RbDyS2 in No. 166, N substitutional on S, at the chemical potential limit most favorable to the defect | r²SCAN+rVV10 with HSE06 band edges | defect formation energy at the valence band maximum (q = +3): 1.48 eV | defect formation energy at the valence band maximum (q = +2): 0.90 eV | defect formation energy at the valence band maximum (q = 0): 2.38 eV | defect formation energy at the valence band maximum (q = -1): 3.21 eV
Ba5Si2N6 in No. 19, H interstitial, equilibrated with the crystal's decomposition phases | r²SCAN with HSE06 band edges (remark: further charges may be stable) | defect formation energy at the valence band maximum (q = +1): -0.76 eV | defect formation energy at the valence band maximum (q = -1): 2.40 eV
ordered AgAlTe0.5Se1.5 in No. 5, Fe substitutional on Al, at the chemical potential limit most favorable to the defect | r²SCAN+rVV10 with HSE06 band edges | defect formation energy at the valence band maximum (q = +1): 0.48 eV | defect formation energy at the valence band maximum (q = 0): 0.32 eV | defect formation energy at the valence band maximum (q = -1): 1.64 eV | defect formation energy at the valence band maximum (q = -2): 4.50 eV
IrAs3 in No. 204, S substitutional on As, at the chemical potential limit most favorable to the defect | r²SCAN with HSE06 band edges | defect formation energy at the valence band maximum (q = +1): 0.96 eV | defect formation energy at the valence band maximum (q = 0): 0.94 eV | defect formation energy at the valence band maximum (q = -1): 1.02 eV
laurionite-type Pb(OH)I, N substitutional on O, equilibrated with the crystal's decomposition phases | r²SCAN with HSE06 band edges | defect formation energy at the valence band maximum (q = +3): 2.35 eV | defect formation energy at the valence band maximum (q = +2): 1.78 eV | defect formation energy at the valence band maximum (q = +1): 2.46 eV | defect formation energy at the valence band maximum (q = 0): 3.20 eV | defect formation energy at the valence band maximum (q = -1): 4.09 eV
In8As7P in F-43m, interstitial H, in the growth that favours it most | r²SCAN+rVV10 with HSE06 band edges | defect formation energy at the valence band maximum (q = +1): 0.97 eV | defect formation energy at the valence band maximum (q = 0): 1.50 eV
Bi2Ti2O7 in No. 12, interstitial O, at the chemical potential limit most favorable to the defect | r²SCAN with HSE06 band edges (remark: further charges may be stable) | defect formation energy at the valence band maximum (q = 0): 1.84 eV | defect formation energy at the valence band maximum (q = -1): 2.64 eV | defect formation energy at the valence band maximum (q = -2): 3.45 eV
Cd4Te3Se in Pmm2, interstitial H, in the growth that favours it most | r²SCAN+rVV10 with HSE06 band edges | defect formation energy at the valence band maximum (q = +1): 0.91 eV | defect formation energy at the valence band maximum (q = -1): 3.06 eV
rock-salt SrSe in No. 225, Y substitutional on Sr, at the chemical potential limit most favorable to the defect | r²SCAN+rVV10 with HSE06 band edges (remark: further charges may be stable) | defect formation energy at the valence band maximum (q = +1): -2.46 eV | defect formation energy at the valence band maximum (q = 0): 0.54 eV
MgZn2O3 in No. 44, Ho substitutional on Zn, at the chemical potential limit most favorable to the defect | r²SCAN with HSE06 band edges | defect formation energy at the valence band maximum (q = +1): -1.36 eV | defect formation energy at the valence band maximum (q = 0): 1.78 eV
Cu2CdGeTe2S2 in No. 5, N substitutional on S, at the chemical potential limit most favorable to the defect | r²SCAN with HSE06 band edges | defect formation energy at the valence band maximum (q = 0): 3.05 eV | defect formation energy at the valence band maximum (q = -1): 3.09 eV
Hf2N2S in No. 71, N monovacancy, at the chemical potential limit most favorable to the defect | r²SCAN with HSE06 band edges | defect formation energy at the valence band maximum (q = -3): 11.18 eV